According to r2SCAN, orthorhombic InCuFrF6 (Imma) has a Bader volume averaged over Fr sites of 43.1 Å^3, a Bader volume averaged over Cu sites of 8.7 Å^3, a Bader volume averaged over In sites of 11.2 Å^3 and a Bader volume averaged over F sites of 15.4 Å^3.

According to r2SCAN, cubic Ga8Cu3Pd (Pm-3m) has a cell volume per atom of 16 Å^3/atom.